We ran rev-vdW-DF2 on Ni₂Sc in Fd-3m, No. 227 and found that its magnetization M is 0.00 μB/atom.